Computed values

Compound; Symmetry; Method; Remark; Energy difference ΔE with respect to the R3̄ phase [meV per atom]
LiNbO3; C2/m; MACE-MPA-0 (machine-learned potential); -; 31.80
monoclinic Ba₂BiTaO₆; C2/m; DFT (PBE); -; -0.40
TiFeO3; R3c; WC; doubtful: it includes the strain energy of another functional's geometry; 35.38
cubic Ba₂LaSbO₆; Fm3̄m; r2SCAN meta-GGA; -; 9.46